Compound; Symmetry; Case; Functional; Result
VCr4Mo2; R-3m; -; WC; electronic density of states near the Fermi level (within about 0.2 eV) 0.601 states/eV per atom
orthorhombic TiTa3B4; Pmm2; ε_[001] = +2.4%, uniaxial; PBEsol; "electronic density of states near the Fermi level (within about 0.2 eV) 0.240 states/eV per atom; E_strain 8.826 meV per atom; longitudinal stress in uniaxial tension (+) or compression (−) 10.45 GPa"
ScCuAl4Ge2; R-3m; -; N12; electronic density of states near the Fermi level (within about 0.2 eV) 0.211 states/eV per atom
tetragonal Ti4MoCu3; P4/mmm; -; PBEsol; "electronic density of states near the Fermi level (within about 0.2 eV) 1.021 states/eV per atom; DOS spin polarization near E_F -1.99 %; largest local spin magnetic moment μ_spin 0.557 μ_B"
tetragonal CaPt2Au4; I4/mmm; ε_[110] = -2.4%, uniaxial; HSE06; "electronic density of states near the Fermi level (within about 0.2 eV) 0.279 states/eV per atom; E_strain 5.588 meV per atom; longitudinal stress in uniaxial tension (+) or compression (−) -4.049 GPa"
hexagonal Ba4Pt2AuZn; P-6m2; (11-20) biaxial strain, ε = +0.8%; WC; "electronic density of states near the Fermi level (within about 0.2 eV) 0.646 states/eV per atom; E_strain 0.593 meV per atom; half-trace of the in-plane stress tensor (compression negative) 0.325 GPa"
monoclinic HfZrS3; C2/m; ε = +2.4% along [100], all other strain components zero; r²SCAN; "electronic density of states near the Fermi level (within about 0.2 eV) 0.456 states/eV per atom; E_strain 5.435 meV per atom; longitudinal stress in uniaxial tension (+) or compression (−) 3.599 GPa"
orthorhombic Co3Pd; Pmmn; -; PBEsol; "electronic density of states near the Fermi level (within about 0.2 eV) 0.709 states/eV per atom; DOS spin polarization near E_F -57.82 %; polycrystalline shear modulus in the Voigt-Reuss-Hill approximation 100.3 GPa; polycrystalline Young's modulus (Hill) 262.2 GPa; largest local spin magnetic moment μ_spin 1.791 μ_B; Hill-averaged Poisson ratio 0.307"